Crystal, Symmetry, System, Theory, Remark, Result
BaCa5Mg3Sr3, Cmm2, -, SG4, -, volume 40.4 Å³ per atom
TaMo4, I4/m, -, r2SCAN, -, lowest optical phonon at the zone centre (negative if imaginary) 153.5 cm⁻¹
La2N3Zr, P-3m1, -, r2SCAN, -, density 7.182 g/cm³; mean distance to the nearest neighbour 2.444 Å; lattice constant a 3.491 Å; lattice constant c 9.006 Å; mean distance from the La site to its 6 nearest neighbours 2.611 Å
In3Rh2, P-3m1, at 16 gigapascals, HSE06, -, density of states within about 0.2 eV of the Fermi level 0.473 states/eV per atom
PtS6SnZr, P3m1, +2.25% shear deformation between [1-100] and [0001], LDA, -, calculated band gap 0.44 eV
L12 InPt3, Pm-3m, +1.6% isotropic strain within the (111) plane, HISS, without LO-TO splitting, highest zone-center phonon frequency 187 cm⁻¹
N3Ta2V, Ima2, -, PBEsol, -, formation energy -1.25 eV per atom
AgBr3Fr4, Cmmm, -, PET-MAD-S 1.6 (machine-learned potential), doubtful: it relaxed to a cell whose proportions differ from the given one's by over 8%; without LO-TO splitting, highest zone-center phonon frequency 68 cm⁻¹
MgSe2Sn, R-3m, -, PBEsol, without LO-TO splitting, highest zone-center phonon frequency 226 cm⁻¹
As4Ca2Cs3RbSr2, Fmm2, -, GW (G0W0@r²SCAN), -, calculated band gap 2.11 eV
S3Se3Sn4, P2/m, -, HSE12s, -, density of states within about 0.4 eV of the Fermi level 0.312 states/eV per atom
Ag3Ni2Ti3, P-62m, -, PBEsol, -, density of states within about 0.2 eV of the Fermi level 0.900 states/eV per atom; shear modulus (Hill average) 48.82 GPa; Young's modulus (Hill average) 131.7 GPa; elastic constant C11 229.8 GPa; elastic constant C12 110.6 GPa; elastic constant C13 117.6 GPa
In4Al3As2Sb5, R3m, +1% uniaxial strain along [0001], PBEsol, -, calculated band gap 0.00 eV
GaGe2SbSe5, P3m1, -, rVV10, -, formation energy -0.28 eV per atom
SnSiGe2, R3m, at 0.5 GPa, PBEsol, -, volume 24.5 Å³ per atom
AlGaN3Sc, P3m1, uniaxially strained by +0.5% along [1-100], M06-SX, -, calculated smallest direct gap 3.628 eV